Simulation summary

[HSE] monoclinic CsPb2GaO6 (cesium lead gallium oxide) in C2/m: computed energy band gap = 2.9 eV
[HSE] orthorhombic Ga3Al2As5 (gallium aluminum arsenide) in Imm2: computed energy band gap = 1.9 eV; vs experimental value: Al0.40Ga0.60As (alloy, F-43m): band gap 1.92 eV (film, 296 K, band-edge photoluminescence peak energy, composition by AES)